[PBE0-D3(BJ)] gas-phase reaction Mg(acac)2(NMe3) → Mg(acac)2 + NMe3, acac: acetylacetonato (remark: not checked against measurements): bond dissociation enthalpy at 298 K = 61.2 kJ/mol, reaction entropy at 298 K and 1 bar = 156 J/(mol K)
[PBE0-D3(BJ)] gas-phase reaction Ir(iPr-amd)(cod) → Ir(cod) + iPr-amd, cod: 1,5-cyclooctadiene, iPr-amd: N,N'-diisopropylacetamidinato (remark: not checked against measurements): bond dissociation enthalpy at 298 K = 456.4 kJ/mol, reaction entropy at 298 K and 1 bar = 230 J/(mol K)
[r²SCAN-D4//PBE0-D3(BJ)] gas-phase reaction YCp2H → YCp2 + H (remark: not checked against measurements): bond dissociation enthalpy at 298 K = 303.3 kJ/mol
[r²SCAN-D4//PBE0-D3(BJ)] gas-phase reaction MgCp(NMe2) → MgCp + NMe2 (remark: not checked against measurements): bond dissociation enthalpy at 298 K = 253.6 kJ/mol
[ωB97M-V//PBE0-D3(BJ)] gas-phase reaction Fe(CO)4(NCMe) → Fe(CO)4 + MeCN, NCMe: acetonitrile (remark: this method missed its lab check; unsure, as CCSD(T) disagrees; a ground state's spin is unsure): bond dissociation enthalpy at 298 K = 83.3 kJ/mol, Gibbs energy of reaction at 298 K and 1 bar = 32 kJ/mol, Gibbs energy of reaction at 500 K and 1 bar = -5 kJ/mol, Gibbs energy of reaction at 700 K and 1 bar = -42 kJ/mol
[r²SCAN-D4//PBE0-D3(BJ)] gas-phase reaction RhCl → Rh + Cl (remark: not checked against measurements; spin-orbit coupling is treated only roughly; a ground state's spin is unsure): bond dissociation enthalpy at 298 K = 388.7 kJ/mol
[ωB97M-V//PBE0-D3(BJ)] gas-phase reaction ZrCl2(NH2)2 → ZrCl(NH2)2 + Cl (remark: not checked against measurements): bond dissociation enthalpy at 298 K = 495.8 kJ/mol, Gibbs energy of reaction at 298 K and 1 bar = 457 kJ/mol, Gibbs energy of reaction at 500 K and 1 bar = 430 kJ/mol, Gibbs energy of reaction at 700 K and 1 bar = 404 kJ/mol
[r²SCAN-D4//PBE0-D3(BJ)] gas-phase reaction AlMe2(NHiPr) → AlMe2 + NHiPr (remark: not checked against measurements): bond dissociation enthalpy at 298 K = 402.7 kJ/mol
[CCSD(T)//PBE0-D3(BJ)] gas-phase reaction PMe2 → PMe + Me: bond dissociation enthalpy at 298 K = 277.7 kJ/mol
[PBE0-D3(BJ)] the gas-phase reaction MoOCl4 → MoCl4 + O (remark: not checked against measurements): bond dissociation enthalpy at 298 K = 435.4 kJ/mol, reaction entropy at 298 K and 1 bar = 154 J/(mol K)
[r²SCAN-D4//PBE0-D3(BJ)] gas-phase reaction Hf(OMe)4(py) → Hf(OMe)4 + pyridine, py: pyridine (remark: not checked against measurements): bond dissociation enthalpy at 298 K = 65.6 kJ/mol
[r²SCAN-D4//PBE0-D3(BJ)] gas-phase reaction Li(MeCp) → Li + MeCp (remark: not checked against measurements): bond dissociation enthalpy at 298 K = 323.6 kJ/mol